crystal  space group  system  method  result
ScGaAl2N4  P2/m  -  PET-OMAD-S (machine-learned potential)  bulk modulus 213 GPa
GeBiTe3  P-31m  -  r2SCAN+D3(BJ)  volume 34.1 Å³ per atom
Ru3Al5  P2/m  -  r2SCAN+SOC  density of states within about 0.2 eV of the Fermi level 0.453 states/eV per atom
NbV2S3  R32  -  TM  formation energy -1.00 eV per atom
Au4CuGaAs  P4/mmm  -  DFT (PBEsol)  volume 17.2 Å³ per atom
iron(II) carbodiimide  R-3m  -  PET-OMat-S (machine-learned potential)  elastic constant C44 30.16 GPa; highest zone-centre vibration of the computed cell 2009 cm⁻¹; Poisson's ratio (Hill average) 0.315; longitudinal speed of sound in a polycrystal 6.346 km/s; transverse speed of sound in a polycrystal 3.300 km/s; elastic Debye temperature 499.4 K
TiSiC2  P63mc  -4.5% biaxial strain in the (10-10) plane, other dimensions held  HSE06 hybrid DFT  calculated band gap 1.56 eV
Cs2MoO2S2  C2/c  (001)-plane biaxial strain: -1.2%  r2SCAN meta-GGA  longest distance from Cs to its first shell of neighbours 3.087 Å; strain normal to the (001) plane 0.734 %